When p-type carriers in cubic zinc disulfide (space group No. 205) is calculated with r2SCAN + SOC, the Seebeck coefficient S at T = 600 K and doping concentration 1e+18 cm⁻³ is 637 uV/K, the Seebeck coefficient S at T = 600 K and doping concentration 1e+19 cm⁻³ is 439 uV/K, the Seebeck coefficient S at T = 600 K and doping concentration 1e+20 cm⁻³ is 246 uV/K and the Seebeck coefficient S at T = 600 K and doping concentration 1e+21 cm⁻³ is 87 uV/K. We ran HSE06 + SOC on p-type carriers in monoclinic ordered AgTe$_{0.5}$S$_{1.5}$ (space group No. 9) and found that its Seebeck coefficient S at T = 600 K and doping concentration 1e+18 cm⁻³ is 715 uV/K, its Seebeck coefficient S at T = 600 K and doping concentration 1e+19 cm⁻³ is 517 uV/K, its Seebeck coefficient S at T = 600 K and doping concentration 1e+20 cm⁻³ is 322 uV/K and its Seebeck coefficient S at T = 600 K and doping concentration 1e+21 cm⁻³ is 146 uV/K. When holes in CuGa3As2Se2 (space group P-4m2) is calculated with HSE06 + SOC, the Seebeck coefficient S at T = 600 K and doping concentration 1e+18 cm⁻³ is 588 uV/K, the Seebeck coefficient S at T = 600 K and doping concentration 1e+19 cm⁻³ is 392 uV/K, the Seebeck coefficient S at T = 600 K and doping concentration 1e+20 cm⁻³ is 212 uV/K and the Seebeck coefficient S at T = 600 K and doping concentration 1e+21 cm⁻³ is 82 uV/K. When free carriers (electrons) in monoclinic YBiO$_{4}$ (space group No. 15) is calculated with HSE06 + SOC, the Seebeck coefficient S at T = 600 K and doping concentration 1e+18 cm⁻³ is -464 uV/K, the Seebeck coefficient S at T = 600 K and doping concentration 1e+19 cm⁻³ is -270 uV/K and the Seebeck coefficient S at T = 600 K and doping concentration 1e+20 cm⁻³ is -106 uV/K. We ran HSE06 + SOC on p-type carriers in monoclinic Ba$_{2}$CaSnSe$_{4}$ (space group No. 10) and found that its Seebeck coefficient S at T = 600 K and doping concentration 1e+18 cm⁻³ is 671 uV/K, its Seebeck coefficient S at T = 600 K and doping concentration 1e+19 cm⁻³ is 474 uV/K, its Seebeck coefficient S at T = 600 K and doping concentration 1e+20 cm⁻³ is 286 uV/K and its Seebeck coefficient S at T = 600 K and doping concentration 1e+21 cm⁻³ is 125 uV/K. When free carriers (electrons) in orthorhombic indium(I) chloride (space group No. 63) is calculated with r2SCAN + SOC, the Seebeck coefficient S at T = 600 K and doping concentration 1e+18 cm⁻³ is -566 uV/K, the Seebeck coefficient S at T = 600 K and doping concentration 1e+19 cm⁻³ is -369 uV/K, the Seebeck coefficient S at T = 600 K and doping concentration 1e+20 cm⁻³ is -185 uV/K and the Seebeck coefficient S at T = 600 K and doping concentration 1e+21 cm⁻³ is -60 uV/K. We ran HSE06 + SOC on p-type carriers in rhombohedral Sr$_{3}$Nb$_{2}$O$_{8}$ (space group No. 166) and found that its Seebeck coefficient S at T = 600 K and doping concentration 1e+18 cm⁻³ is 821 uV/K, its Seebeck coefficient S at T = 600 K and doping concentration 1e+19 cm⁻³ is 623 uV/K, its Seebeck coefficient S at T = 600 K and doping concentration 1e+20 cm⁻³ is 425 uV/K and its Seebeck coefficient S at T = 600 K and doping concentration 1e+21 cm⁻³ is 227 uV/K. We ran r2SCAN + SOC on p-type carriers in rhombohedral Li$_{4}$Ta$_{3}$NbO$_{12}$ (space group No. 146) and found that its Seebeck coefficient S at T = 600 K and doping concentration 1e+18 cm⁻³ is 847 uV/K, its Seebeck coefficient S at T = 600 K and doping concentration 1e+19 cm⁻³ is 649 uV/K, its Seebeck coefficient S at T = 600 K and doping concentration 1e+20 cm⁻³ is 451 uV/K and its Seebeck coefficient S at T = 600 K and doping concentration 1e+21 cm⁻³ is 259 uV/K. We ran r2SCAN + SOC on electrons in La5AgS8 (space group I-4) and found that its Seebeck coefficient S at T = 600 K and doping concentration 1e+18 cm⁻³ is -579 uV/K, its Seebeck coefficient S at T = 600 K and doping concentration 1e+19 cm⁻³ is -382 uV/K, its Seebeck coefficient S at T = 600 K and doping concentration 1e+20 cm⁻³ is -197 uV/K and its Seebeck coefficient S at T = 600 K and doping concentration 1e+21 cm⁻³ is -81 uV/K. We ran HSE06 + SOC on holes in ZnAl2B28 (space group P1) and found that its Seebeck coefficient S at T = 600 K and doping concentration 1e+18 cm⁻³ is 661 uV/K, its Seebeck coefficient S at T = 600 K and doping concentration 1e+19 cm⁻³ is 463 uV/K, its Seebeck coefficient S at T = 600 K and doping concentration 1e+20 cm⁻³ is 268 uV/K and its Seebeck coefficient S at T = 600 K and doping concentration 1e+21 cm⁻³ is 93 uV/K. When electrons in RbAl(NH2)4 (space group P4/n) is calculated with r2SCAN + SOC, the Seebeck coefficient S at T = 600 K and doping concentration 1e+18 cm⁻³ is -475 uV/K, the Seebeck coefficient S at T = 600 K and doping concentration 1e+19 cm⁻³ is -280 uV/K and the Seebeck coefficient S at T = 600 K and doping concentration 1e+20 cm⁻³ is -111 uV/K. We ran r2SCAN + SOC on valence-band holes in trigonal Li3PrSb2 (space group P-3m1, trigonal) (remark: The undoped crystal's own electrons and holes change the coefficient by 10 μV/K or more up to 10¹⁹ per cm³ at 300 K, up to 10²⁰ at 600 K and up to 10²⁰ at 900 K, and the second set's often at heavier doping and lower temperature too. Those values, of which some even have their sign reversed, hang on the overlap, and on giving electrons and holes the same relaxation time. r2SCAN can close a real gap. In the DFT code and without spin-orbit coupling, HSE06 gives these bands a gap of 0.07 eV) and found that its Seebeck coefficient S at T = 600 K and doping concentration 1e+18 cm⁻³ is -35 uV/K, its Seebeck coefficient S at T = 600 K and doping concentration 1e+19 cm⁻³ is -26 uV/K, its Seebeck coefficient S at T = 600 K and doping concentration 1e+20 cm⁻³ is 57 uV/K and its Seebeck coefficient S at T = 600 K and doping concentration 1e+21 cm⁻³ is 45 uV/K.